According to r2SCAN on HSE06 geometries, a substitutional copper dopant in Ge (at the measured lattice, charge 0, spin 1/2, about Cs symmetry) (remark: probably depends on the cell's size; sensitive to the k-mesh) has a total copper spin population of 0.13 electrons and a total germanium spin population of 0.87 electrons. At the HSE06 on r2SCAN geometries level, an In atom (bonded to 6 O; 2.97 Å from the defect) at interstitial H (charge +1; as a hydroxyl; nearest metals Zn at 2.4 Å, In at 2.6 Å, In at 2.7 Å, In at 2.8 Å and Zn at 2.8 Å) in amorphous In-Zn oxide (In:Zn = 5:1) (remark: such values missed their lab check, which had only other elements; a learned potential made the glass; the sign means little, as η is near 1) shows a ¹¹⁵In C_Q of 117 MHz. According to transition-state theory on r2SCAN+rVV10, the reaction Si-C + H2S → Si-SH + H-C of one molecule with one Si-C bond in organosilicate glass (SiCOH) with 25% of the bridging O atoms replaced by CH2 (Si32C16O48H32 supercell) (at one 1.9 Å bond picked for a low product, with the attacked Si bonded to 1 O and 3 C, and the leaving C to 2 H and 2 Si at angles of 108°, 109° and 117° to the bond) (remark: not checked against measurements; the glass is a bond-switching model; may be several orders of magnitude too high; no tunnelling or back reaction) has a log10 rate coefficient (s⁻¹, molecule already at the bond, 25 °C) of -30.5 and a log10 of the number of reactions per bond per second at 25 °C when equilibrated with the gas at 1 bar of -37.5. According to rev-vdW-DF2, the band of the antisymmetric N-H stretch of NH2 bonded to Mo and N (one mode per cell) at the reacting site after the step N2H4 → NHNH2* + H* (N2H4 dissociates at a bond to H) on O/Mo(110) (2×1), 0.5 ML in threefold hollow sites (1.1 nm² cell) (remark: such values missed their lab check in r2SCAN+rVV10; the product may have lower forms) has a harmonic vibrational wavenumber ν̃ of 3328 cm-1. At the HSE06 on r2SCAN+rVV10 geometries level, Ca-doped rocksalt AlN with 12.5% cation substitution and charge-compensating vacancies on 4.17% of the nitrogen sites (stress-free, one quasi-random Al42Ca6N46 cell) (remark: this method missed its lab check) shows a calculated energy band gap (counting any defect levels) of 2.68 eV. At the rev-vdW-DF2//r2SCAN+rVV10 level, the etch step *Al + *NH2 + HBr(g) → *Al-Br + NH3(g) (HBr turning NH2 into NH3; once the site has reacted with 1 HBr) on AlN(10-10) surface with one terminal Al-F bond per top-layer Al and one terminal N-H bond per top-layer N (0.93 nm² cell) (remark: not checked against measurements; a higher saddle may lie on the way; a lower path may exist; includes the relief of any strain from the step before; the reference surface relaxed to a lower form; the saddle covers only a later part of the step; the saddle covers only part of the step) shows a reverse barrier from the adsorbed products of 0.08 eV. At the GGA-PBEsol level, diffusion of the pair of substitutional P and a vacancy on Si sites along the coincidence interface of tetragonal MoSi2(110) with Ti-terminated TiN(111) (matched at 4:9 surface cells, rotated by 0.1°, TiN strained by 0.9% and 0.6%) (remark: the same calculation in r2SCAN missed its lab check; an idealized interface) shows a defect formation energy at the boundary minus that of the same defect in bulk MoSi2 of -1.39 eV. According to r2SCAN molecular dynamics, the recoil ejection of HfF from the surface of fluorinated monoclinic HfO2(-111) with 18.3 × 10¹⁴ F atoms/cm² (kick along the outward normal to the group HfF as a whole, which has 4 Hf-O and 4 Hf-F bonds to the surface and whose Hf lies 2.02 Å below the highest atom, 1.31 nm² cell at 0 K, one trajectory after a recoil of 12.42 eV, the departing fragment being the kicked atoms with any ligands that hung on them, less any that have broken away) (remark: may be off, as the trajectory didn't conserve energy well) has a spin moment integrated in the departing fragment's atomic spheres at 139.06 fs of 0.00 μB, a spin moment integrated in the departing fragment's atomic spheres at 168.37 fs of 0.00 μB, a spin moment integrated in the departing fragment's atomic spheres at 198.37 fs of 0.00 μB, a spin moment integrated in the departing fragment's atomic spheres at 225.37 fs of 0.00 μB, a spin moment integrated in the departing fragment's atomic spheres at 258.37 fs of 0.00 μB and a spin moment integrated in the departing fragment's atomic spheres at 292.86 fs of 0.00 μB. According to r2SCAN on r2SCAN+rVV10 geometries, an F atom (bonded to W; one of 6 alike) of intact adsorbed WF6 on amorphous Si2N2O with 1.7 NH2, 3.4 OH and 3.4 NH per nm² (coverage 0.85 per nm²) (remark: one small patch, and a learned potential made the glass; the surface is metastable, as it has a lower form; a bond of the surface opens; less sure, as electrons probably drifted into a level that the hole pulls down) has a Q_Bader of F (final state, incl. core-hole charge) of 0.05 e and an adsorbate Bader electron gain in the core-hole state (overstates charge transfer) of 0.23. According to PBEsol (partly with r2SCAN force constants) + T-matrix and Boltzmann transport, a gadolinium dopant on a gallium site in monoclinic Ga2O3 (octahedral Ga site, neutral, 1e20 defects/cm³, averaged over directions) (remark: the same calculation in r2SCAN missed its lab check) has a κph at 300 K for a 20 nm phonon-boundary scattering length of 4.94 W m⁻¹ K⁻¹, a κph at 300 K for a 100 nm phonon-boundary scattering length of 7.18 W m⁻¹ K⁻¹ and a κph at 300 K for a 1000 nm phonon-boundary scattering length of 10.1 W m⁻¹ K⁻¹. At the HSE06 level, a lanthanum dopant on an aluminum site neighboring a native oxygen interstitial in α-Al2O3 (charge +1, spin 1/2, about C1 symmetry, nucleus: Al with 6 O at 1.77 to 1.96 Å, 1.78 Å from the atom with the most spin) shows a ²⁷Al nuclear quadrupole coupling constant (NQCC) of -9.63 MHz, an asymmetry parameter of the electric-field-gradient (EFG) tensor of 0.25, an integrated spin magnetization in the atom's Voronoi volume of -0.004 electrons, a Ns↑ − Ns↓ in the atom's PAW sphere of -0.002 electrons and an integrated p spin density inside the atomic PAW sphere of -0.003 electrons. According to DD-RSH-CAM, a copper dopant on an aluminum site in ordered AlSb0.5As0.5 (P-4m2, no. 115) (an ordered alloy) (remark: this method missed its lab check on levels) has a full width at half maximum of the emission band at 300 K for electron capture at charge -1 of 0.23 eV. At the r2SCAN ΔSCF on r2SCAN+rVV10 geometries level, a surface N atom (bonded to 2 Si, and to C of the adsorbate; 0.2 Å below the adsorbate-free surface's top heavy atom; one of 3 alike) beside intact adsorbed W(CO)6 on β-Si3N4 (0001) surface without adsorbates (coverage 0.67 per nm²) (remark: its lab check passed, but had no case like this; the surface is metastable, as it has a lower form) shows a N 1s core-level binding energy (CLBE, from the surface's pre-adsorption vacuum level, aligned to one measured peak) of 403.45 eV, a N 1s relative binding energy (substrate line set to zero) of 0.81 eV, an initial-state N 1s chemical shift referenced to the substrate signal of 1.04 eV and a N 1s core-level shift from the substrate line (final-state part only) of -0.23 eV. At the HSE06 level, an aluminum dopant on a zirconium site neighboring a titanium dopant on a hafnium site in ordered Hf0.5Zr0.5O2 (Pc, no. 7) (polar orthorhombic phase, Hf and Zr in alternate (001) planes, charge 0, spin 1/2, about C1 symmetry, nucleus: Hf with 7 O at 2.00 to 2.31 Å, 2.31 Å from the atom with the most spin) (remark: a lower, rearranged state exists) shows an integrated spin magnetization in the atom's Voronoi volume of -0.008 electrons and a d-orbital spin population in the atom's PAW sphere of -0.007 electrons. According to r2SCAN+rVV10, an individual platinum adatom on the surface of monolayer 1T-HfSe2 has a nearest-neighbor Se distance at the lowest-energy site of 2.44 Å, an elevation above the unadsorbed surface's outermost atom at the energetically lowest site of 0.38 Å, a QTAIM (Bader) charge at the minimum-energy site of -0.47 e and an abs(ms) of the adatom from Hirshfeld partitioning, lowest-energy adsorption site of 0.00 μB. According to transition-state theory on r2SCAN+rVV10, the reaction Si-Si + NH3 → Si-NH2 + H-Si of one molecule with one Si-Si bond in amorphous Si52N56H16 (a model of Si-rich SiN:H at 13 at.% H concentration) (at one 2.34 Å bond picked as typical, with the attacked Si bonded to 3 N and 1 Si, and the leaving Si to 2 N and 2 Si at angles of 98°, 118° and 121° to the bond) (remark: not checked against measurements; the glass is a bond-switching model; other bonds change too; includes the molecule's move from another atom, where it may react more easily; leaves out any barrier to the bond's final parting; no tunnelling or back reaction) has a log₁₀ A (pre-exponential factor A in s⁻¹, with zero-point correction, 25 °C) of 15.4, a log10 rate coefficient (s⁻¹, molecule already at the bond, 400 °C) of 3.7, a log₁₀ A (pre-exponential factor A in s⁻¹, with zero-point correction, 400 °C) of 13.8, a log10 rate coefficient (s⁻¹, molecule already at the bond, 900 °C) of 7.6 and a log₁₀ A (pre-exponential factor A in s⁻¹, with zero-point correction, 900 °C) of 13.4.